{"formula": "BiSb₃Te₆", "sg": "Pm", "xc": "LDA", "mixing energy relative to Sb₂Te₃ and Bi₂Te₃ in the R3̄m structure [meV atom⁻¹]": 1.665}